DFT results

[DFT (r2SCAN)] Ba2 Ce1 K3 O6 (space group C2/m): electric field gradient Vzz at Ba = 20.7 ×10²¹ V/m², ηQ(Ba) = 0.22, magnitude of the Ba quadrupole coupling constant = 118 MHz, highest Ba NQR frequency = 59.6 MHz
[DFT (r2SCAN)] In3 Pd4 Sc2 (space group P-3m1): shortest Sc–Pd distance = 2.75 angstrom, shortest Pd–In distance = 2.76 angstrom
[hybrid DFT (HSE06)] Cl8 Pu2 Rb1 Tl1 (space group P2/m): theoretical minimum direct band gap = 3.59 eV
[DFT (r2SCAN)] Al1 C1 Sn1 Y2 (space group P4/mmm): formation energy = -0.6 eV atom⁻¹
[DFT (r2SCAN)] Ho2Ni3Si5 (space group Ibam): unscreened free-electron (Drude) plasma energy = 3.38 eV, smallest eigenvalue of the unscreened plasma frequency tensor = 2.71 eV, energy of the lowest plasmon mode = 18.23 eV, solar energy absorption of an opaque layer = 45 %, daylight transmission at 10 nm thickness = 25 %, spectral extent of optical hyperbolicity = 0.00 eV
[DFT (r2SCAN)] Ta4 Zr1 (space group I4/m): first-neighbor distance r(Ta–Ta) = 2.84 angstrom, shortest Zr–Ta distance = 3.00 angstrom
[DFT (r2SCAN)] Ga1 In2 Mg4 (space group Immm): C_abs/V of a small sphere in water (400–700 nm) = 6.0 μm²/μm³, C_abs/V of a small sphere in water (700–1350 nm) = 1.9 μm²/μm³
[DFT (r2SCAN)] Ba2 Pt1 Rh1 Zn6 (space group Fm-3m): average volume per atom = 23 Å^3/atom